DFT results

According to DFT-r2SCAN, MgZr2Mn (P4/mmm) (remark: metallic, and in good metals electrons carry most of the heat) has a bulk over shear modulus of 1.69, a longitudinal sound speed of 4.92 km/s, a transverse sound speed of 2.83 km/s, a mean sound speed of 3.14 km/s, a Debye temperature of 339 K and a minimum lattice thermal conductivity of 0.77 W/(m K). According to DFT-r2SCAN, LaAlV2O8 (P-3m1) has a bulk over shear modulus of 2.76, a longitudinal sound speed of 6.57 km/s, a transverse sound speed of 3.25 km/s, a mean sound speed of 3.65 km/s, a Debye temperature of 455 K and a minimum lattice thermal conductivity of 1.3 W/(m K). In the lab, H2O (ice, P63/mmc) shows a longitudinal speed of sound of 3.98 km/s (polycrystal, 273 K), a transverse speed of sound of 1.99 km/s and a Debye temperature of 220 K (calorimetric, specific heat Debye fit). According to r2SCAN+rVV10, ice XI (H2O) has a bulk over shear modulus of 2.92, a longitudinal sound speed of 4.65 km/s, a transverse sound speed of 2.26 km/s, a mean sound speed of 2.54 km/s, a Debye temperature of 352 K and a minimum lattice thermal conductivity of 1.1 W/(m K). According to r2SCAN+rVV10, Cu2ScSb2O4Se2 (I4/mmm) (remark: metallic, and in good metals electrons carry most of the heat) has a bulk over shear modulus of 1.63, a longitudinal sound speed of 4.82 km/s, a transverse sound speed of 2.80 km/s, a mean sound speed of 3.11 km/s, a Debye temperature of 375 K and a minimum lattice thermal conductivity of 0.95 W/(m K).